Within HSE, the (110) surface of Mg2STe in I-42d (10.7 Å film) is found to have an ionization potential of 6.3 eV.
A 2D sheet of STeW was studied in HISS+SOC, where its ionization potential equals 5.1 eV.
Within GGA-PBEsol, a 2D sheet of Hf₃S₃Se₂Te is found to have an ionization potential of 5.3 eV.
Within HSE, tetragonal O₅TaV(100) surface in P4/n, no. 85 (10.2 Å film) (remark: doubtful: the cell's symmetry or starting geometry may have kept it from a lower structure) is found to have an ionization potential of 8.2 eV.
monoclinic ordered ZnS₀.₂₅Se₀.₇₅(010) surface in Cm, no. 8 (7.9 Å film) was studied in GGA-PBEsol, where its ionization potential equals 5.8 eV.
A sheet of HfSnPtSe6 in Cm (2 layers) was studied in r²SCAN+D3(BJ), where its ionization potential equals 5.9 eV.
A 2D sheet of rhombohedral Bi₂Se₂Te in R3m, no. 160 (3 layers) was studied in HISS (remark: doubtful), where its ionization potential equals 4.9 eV.
Within GGA-PBEsol, rhombohedral KRhTe₂(11-20) surface in R3m, no. 160 (6.1 Å film) is found to have an ionization potential of 3.4 eV.
trigonal MgS₃SeZn₃(11-20) surface in P3m1, no. 156 (9.7 Å film) was studied in GGA-PBEsol, where its ionization potential equals 5.9 eV.
Within HISS, a (100) film of Ba2SrS3 (about 11 Å thick ({110} on the underlying cubic axes), with Ca for the outermost Ba) is found to have an ionization potential of 5.2 eV.
The point defect N_O (1-fold site) in a sheet of copper sulfate (1 in 16) was studied in HSE (remark: not the ground state; doubtful), where its ionization potential equals 8.9 eV.
monoclinic Ca₆SeTe₅(010) surface in C2/m, no. 12 (13.2 Å film) was studied in GGA-PBEsol, where its ionization potential equals 4.4 eV.
Within GGA-PBEsol, orthorhombic In₃P₂Sb(110) surface in Cmc2₁, no. 36 (12.7 Å film) is found to have an ionization potential of 5.0 eV.
Within GGA-PBEsol, tetragonal cesium uranate(100) surface in I4/mmm, no. 139 (10.9 Å film) is found to have an ionization potential of 3.4 eV.
The (001) surface of PtPS in P213 (11.6 Å film) was studied in DFT-LDA, where its ionization potential equals 5.5 eV.
Within r²SCAN, tetragonal AgLuTe₂(001) surface in P-42₁m, no. 113 (9.2 Å film) is found to have an ionization potential of 5.5 eV.
Within r²SCAN, orthorhombic Au₂Rb₂SeTe(010) surface in Amm2, no. 38 (7.0 Å film) (remark: doubtful: the cells may differ in a second way, such as a distortion that only some of them made, so their differences needn't come from the stated change) is found to have an ionization potential of 4.6 eV.
The (110) surface of Tl2HgBr4 in C2/m (8.4 Å film) was studied in GGA-PBEsol, where its ionization potential equals 6.1 eV.
The (100) surface of K2HOBr in P21/m (6.3 Å film) was studied in PBE0@PBE, where its ionization potential equals 6.2 eV.
The (100) surface of BeZn3Se4 in I-42m (5.5 Å film) was studied in GGA-PBEsol, where its ionization potential equals 5.7 eV.
Within GGA-PBEsol, the (010) surface of BaVSn2F8 in P-1 (5.5 Å film) is found to have an ionization potential of 2.9 eV.
tetragonal Ga₂PoSe₄(101) surface in I4/m, no. 87 (9.7 Å film) was studied in r²SCAN, where its ionization potential equals 5.8 eV.
The (100) surface of RbCl2 in I4/mmm (6.7 Å film) was studied in HSE, where its ionization potential equals 6.0 eV.
Within TM, the (010) surface of CsBeBr3 in Cmc21 (14.2 Å film) (remark: doubtful: the cells may differ in a second way, such as a distortion that only some of them made, so their differences needn't come from the stated change) is found to have an ionization potential of 6.4 eV.